Computed values

According to RPBE, ordered Ta0.5Nb0.5C (P-6, No. 174) (remark: doubtful: it includes the strain energy of another functional's geometry) has a formation energy from the elements of -0.12 eV atom⁻¹.
According to rev-vdW-DF2, BiCrS2Br2 (Pmm2, No. 25) (+3.6% [010] uniaxial strain) has a longest Br–neighbour distance in the first coordination sphere of 2.911 Å and a mean ε_trans of -1.586 %.